According to r2SCAN+rVV10, a (001)-oriented monoclinic C9H10AgNO2 surface in P21, no. 4 (H termination above H (out of CH), C (out of CH), H, C, C and CH) has a calculated surface band gap of 3.74 eV.

At the r²SCAN level, a (10-1)-oriented monoclinic Cs2KRhC6N6 surface in P21/c, no. 14 (N termination above CN and CN) shows a calculated surface band gap of 5.31 eV.

According to r²SCAN, a (100)-oriented monoclinic PtCu2Y2Ba3O10 surface in C2/m, no. 12 (YO2 termination above O) has a calculated surface band gap of 0.94 eV.

According to r²SCAN, a (103)-oriented tetragonal Cu3Sr2O4Br2 surface in I4/mmm, no. 139 (a half layer of Cu termination above O2Br) has a calculated surface band gap of 0.12 eV.

At the r²SCAN level, a (011)-oriented orthorhombic BiLa3O7 surface in Cmcm, no. 63 (2 O termination above O and 2 O) shows a calculated surface band gap of 0.78 eV.

At the r2SCAN+rVV10 level, a (110)-oriented orthorhombic KN3H8 surface in C2221, no. 20 (H termination above H and NH3) shows a calculated surface band gap of 2.88 eV.

According to r²SCAN, the (100) surface of Ba2PdF6 in Cmce (ending in half a plane of Pd over 2 F) has a calculated surface band gap of 2.21 eV.

According to r²SCAN, a (100)-oriented orthorhombic Be2ZnS3 surface in Fdd2, no. 43 (S termination above ZnBe2S) has a calculated surface band gap of 3.41 eV.